Computed values

compound; case; theory; remark; core-level C 1s binding energy (from the vacuum level of the adsorbate-free surface, calibrated to one measured line) [eV]
SiO2 (amorphous, 4.1 surface OH per nm²); "C atom (in CH3Ga; bonded to 3 H and Ga) of the adsorbed product of the step O-H* + O-GaMe2* → (O)2GaMe* + CH4 (earlier: GaMe3 binds at O-H and loses Me as CH4), adsorbed at a surface density of 0.69 × 10¹⁴ per cm²"; r2SCAN ΔSCF on r2SCAN+rVV10 geometries; "its lab check passed, but had no case like this; one small patch, and a learned potential made the glass; the surface is metastable, as it has a lower form; the product may have lower forms"; 290.37